{"formula": "Al3MnLi3O8", "sg": "R-3m", "xc": "r2SCANh", "calculated Eg (direct) [eV]": 4.66, "theoretical density [g/cc]": 3.67, "decomposition energy (negative if stable) [meV/atom]": 28}